Simulation summary

Within r2SCAN+rVV10, the ZrSiSe(001)/Y$_{3}$TaO$_{7}$(010) interface is found to have a minimum distance across the interface d$_{min}$ of 2.04 Å and an interface dipole of 0.67 eV. Within r2SCAN+rVV10 with HSE06 band edges, P63/mmc Ti(10-10) on Fddd SrN6(001) (remark: this method failed a lab check: a barrier's change between two metals on one substrate) is found to have an electron injection barrier of 0.94 eV and a hole injection barrier of 3.98 eV. Pb(111) on a B-terminated AlB$_{2}$(10−14) substrate was studied in r2SCAN+rVV10, where its work of separation (WoS) equals 1.18 J m⁻², its interfacial work of adhesion (bounded above by 2γ of the metal) equals 0.93 J m⁻², its Young contact angle θ$_{Y}$ equals 0 deg and its vertical distance across the interface equals 2.07 Å. Within r2SCAN+rVV10, the MnPt(110)/GaS(0001) interface is found to have a minimum distance across the interface d$_{min}$ of 2.39 Å and an interface dipole of 0.25 eV. Within r2SCAN+rVV10, R-3c Fe2O3(0001) on P63/mmc AgCoO2(0001) is found to have a work of interfacial separation of 1.56 J m⁻², a minimum distance across the interface d$_{min}$ of 2.11 Å and an interface dipole of -0.34 eV. substitutional boron on the Si site at the NiSi$_{2}$(111)/Si(111) interface, type-B orientation (1.95×10¹⁴ atoms/cm²) was studied in HSE06 (remark: the Fermi level reaches a band edge; a lone dopant may differ; an idealized interface; the same calculation in r2SCAN failed its lab check), where its ΔΦ$_{Bn}$ (doped − undoped) equals 0.27 eV. Within r2SCAN with hybrid band edges, a-Sr$_{0.9}$Ga$_{0.1}$O$_{1.05}$ in contact with GaN (remark: a learned potential made the glass) is found to have a valence-band offset ΔE$_{v}$ (barrier for holes from the semiconductor into the insulator) of 0.173 eV. Pm-3m YMg(100) on Pm-3m BaNbO3(100) was studied in r2SCAN+rVV10, where its work of interfacial separation equals 2.07 J m⁻², its minimum distance across the interface d$_{min}$ equals 2.31 Å and its contact potential across the interface equals 0.66 eV. Within r2SCAN with HSE06 band edges, a ZrC/H-terminated diamond(100) Schottky junction (remark: this method failed its lab check) is found to have an electron injection barrier of 4.19 eV and a hole injection barrier of 1.11 eV. Within a dielectric-dependent hybrid+SOC, Sr$_{0.5}$Pb$_{0.5}$SnO$_{3}$/BaHf$_{0.25}$Ge$_{0.75}$O$_{3}$ (substrate: KTaO$_{3}$(001)) is found to have an E$_{v}$(first layer) - E$_{v}$(second layer) of 0.651 eV, a calculated E$_{g}$(first layer) of 3.373 eV and a calculated E$_{g}$(second layer) of 3.569 eV. Os(0001) on a β-gallia-structured Al$_{2}$O$_{3}$(100) substrate was studied in r2SCAN+rVV10, where its vertical distance across the interface equals 2.38 Å. Within r2SCAN+rVV10, P42/mnm MoO2(100) on R-3 La4Ti3O12(0001) is found to have a minimum distance across the interface d$_{min}$ of 2.64 Å and an interface dipole of 0.79 eV.